Simulation summary

the reaction SiClCH3* → SiCH3* + Cl* on Si-terminated HfSi(210) (axes b < c < a) by rev-vdW-DF2 (remark: the saddle has no imaginary mode on a rigid slab) => Si–Cl distance in the transition state, breaking bond 2.80 Å, transition-state net Bader charge of the adsorbate -0.66 e, E_ZPE(TS) − E_ZPE(IS) -0.01 eV